Calculated properties

Task: estimate the PBEsol on rescaled r²SCAN geometries result for a freestanding 0.75-nm-thick (101)-oriented thin film of copper dialuminide (space group I4/mcm) (atomic layers: 12, termination: Al on Cu (both surfaces), as-cut outer layer spacing: 0.34 Å, adsorbate: N (ordered, top surface), coverage: 4.3 atoms/nm²) (remark: not checked against measurements; partly reconstructed from the ideal cut).
Answer: adsorption energy per N atom relative to ½ N2 (negative = bound, no ZPE) -0.69 eV

Q: What does PBEsol on rescaled r²SCAN geometries give for a freestanding 0.59-nm-thick (101)-oriented thin film of molybdenum disilicide (space group I4/mmm) (atomic layers: 6, termination: Si on Mo (both surfaces), as-cut outer layer spacing: 0.99 Å, adsorbate: N (ordered, top surface), coverage: 7.4 atoms/nm²) (remark: not checked against measurements; partly reconstructed from the ideal cut)?
A: The adsorption energy per N atom relative to ½ N2 (negative = bound, no ZPE) is -0.69 eV.